[r2SCAN+rVV10] RbRe2O2F9 (space group P2/c): average Bader charge of Rb = 0.94 e, average Bader charge of Re = 3.07 e, average Bader charge of O = -0.68 e, average Bader charge of F = -0.64 e
[r2SCAN+rVV10] Fe1 Pu1 Rb1 Se3 (space group P2₁/m): average Bader charge of Rb = 0.81 e, average Bader charge of Fe = 0.80 e, average Bader charge of Pu = 1.73 e, average Bader charge of Se = -1.11 e
[r2SCAN meta-GGA] ordered CuIn₀.₇₅Al₀.₂₅Se₂ (space group P1): average Bader charge of Cu = 0.42 e, average Bader charge of In = 1.11 e, average Bader charge of Al = 2.19 e, average Bader charge of Se = -0.90 e
[r2SCAN meta-GGA] Ca2 Ni3 Pd1 Sn4 (space group P4̄m2): average Bader charge of Ca = 1.42 e, average Bader charge of Ni = -0.60 e, average Bader charge of Pd = -0.84 e, average Bader charge of Sn = -0.05 e
[r2SCAN+rVV10] Ca5Sb2P (space group Pnma): average Bader charge of Ca = 1.34 e, average Bader charge of Sb = -2.12 e, average Bader charge of P = -2.16 e
[r2SCAN meta-GGA] Ga5 Ru6 Zr1 (space group Cmmm): average Bader charge of Zr = 1.62 e, average Bader charge of Ru = -0.64 e, average Bader charge of Ga = 0.45 e
[r2SCAN meta-GGA] Au1 Mo1 Ni2 (space group P4/mmm): average Bader charge of Mo = 0.55 e, average Bader charge of Ni = -0.12 e, average Bader charge of Au = -0.32 e
[r2SCAN+rVV10] C₈H₁₂N₁₂ (space group P2₁/c): average Bader charge of C = 0.53 e, average Bader charge of H = 0.07 e, average Bader charge of N = -0.43 e
[r2SCAN meta-GGA] Ga6 In1 Zn1 (space group Pmm2): average Bader charge of Zn = 0.08 e, average Bader charge of In = 0.13 e, average Bader charge of Ga = -0.03 e
[r2SCAN meta-GGA] Nb1 Pt1 (space group Pmma): average Bader charge of Nb = 1.20 e, average Bader charge of Pt = -1.20 e
[r2SCAN meta-GGA] lead sulfite (space group Pnma): average Bader charge of Pb = 1.52 e, average Bader charge of S = 2.59 e, average Bader charge of O = -1.37 e
[r2SCAN meta-GGA] Hf2Pt9Bi (space group P4/mmm): average Bader charge of Hf = 2.02 e, average Bader charge of Pt = -0.55 e, average Bader charge of Bi = 0.93 e
[r2SCAN+rVV10] Cl6 Fr1 Sb1 (space group C2/c): average Bader charge of Fr = 0.90 e, average Bader charge of Sb = 2.36 e, average Bader charge of Cl = -0.54 e
[r2SCAN meta-GGA] ordered SrMg₀.₂₅Zn₀.₇₅ (space group Pmm2): average Bader charge of Sr = 1.21 e, average Bader charge of Mg = -0.32 e, average Bader charge of Zn = -1.51 e
[r2SCAN meta-GGA] Ag3Sn4 (space group C2/m): average Bader charge of Ag = -0.34 e, average Bader charge of Sn = 0.26 e
[r2SCAN meta-GGA] F1 Fr1 O7 P2 Si1 (space group P2₁): average Bader charge of Fr = 0.95 e, average Bader charge of Si = 3.39 e, average Bader charge of P = 3.90 e, average Bader charge of O = -1.61 e, average Bader charge of F = -0.88 e
[r2SCAN meta-GGA] Ca4GeBi (space group C2/c): average Bader charge of Ca = 1.16 e, average Bader charge of Ge = -2.32 e, average Bader charge of Bi = -2.30 e
[r2SCAN meta-GGA] Ga1 Mg1 S4 Sc1 (space group Pnma): average Bader charge of Mg = 1.71 e, average Bader charge of Sc = 1.90 e, average Bader charge of Ga = 1.32 e, average Bader charge of S = -1.23 e
[r2SCAN meta-GGA] V2Pt9Zn (space group P4/mmm): average Bader charge of V = 1.44 e, average Bader charge of Pt = -0.40 e, average Bader charge of Zn = 0.76 e
[r2SCAN+U+rVV10] Ag5CuBr8 (space group I-4): average Bader charge of Ag = 0.57 e, average Bader charge of Cu = 0.71 e, average Bader charge of Br = -0.45 e
[r2SCAN+U] Ag4 Cu1 F7 (space group P1̄): average Bader charge of Ag = 0.90 e, average Bader charge of Cu = 1.42 e, average Bader charge of F = -0.71 e
[r2SCAN meta-GGA] Ni1 P8 Ta1 (space group P3̄1c): average Bader charge of Ta = 1.55 e, average Bader charge of Ni = 0.24 e, average Bader charge of P = -0.22 e
[r2SCAN+rVV10] C₂₆H₂₄Br₂CuN₄O₈ (space group P1̄): average Bader charge of N = -1.33 e, average Bader charge of H = 0.26 e, average Bader charge of Cu = 1.22 e, average Bader charge of C = 0.32 e, average Bader charge of O = -1.25 e, average Bader charge of Br = -0.10 e
[r2SCAN meta-GGA] Au6 Ca1 Zn6 (space group P6/mmm): average Bader charge of Ca = 1.44 e, average Bader charge of Au = -0.66 e, average Bader charge of Zn = 0.42 e
[r2SCAN meta-GGA] Al3 Ba2 Ga4 Mg1 (space group P4̄m2): average Bader charge of Ba = 1.17 e, average Bader charge of Mg = 1.44 e, average Bader charge of Ga = -1.41 e, average Bader charge of Al = 0.62 e
[r2SCAN meta-GGA] Ti2MoSn (space group Cmcm): average Bader charge of Ti = 1.10 e, average Bader charge of Mo = -0.98 e, average Bader charge of Sn = -1.23 e
[r2SCAN+rVV10] Bi3 Sr1 (space group C2/m): average Bader charge of Sr = 1.38 e, average Bader charge of Bi = -0.46 e
[r2SCAN meta-GGA] Ni5 Ti6 Zn1 (space group C2/m): average Bader charge of Ti = 1.25 e, average Bader charge of Ni = -1.34 e, average Bader charge of Zn = -0.83 e
[r2SCAN meta-GGA] CaY2Ni4Ga2 (space group C2/m): average Bader charge of Ca = 1.36 e, average Bader charge of Y = 1.55 e, average Bader charge of Ni = -0.90 e, average Bader charge of Ga = -0.43 e
[r2SCAN meta-GGA] Cd1 F5 Hg1 (space group C2/c): average Bader charge of Hg = 1.64 e, average Bader charge of Cd = 1.58 e, average Bader charge of F = -0.64 e
[r2SCAN meta-GGA] LaSnGe (space group Cmcm): average Bader charge of La = 1.45 e, average Bader charge of Sn = -0.51 e, average Bader charge of Ge = -0.94 e
[r2SCAN meta-GGA] Cr4PtGa17 (space group F-43m): average Bader charge of Cr = 0.32 e, average Bader charge of Pt = -1.31 e, average Bader charge of Ga = 0.00 e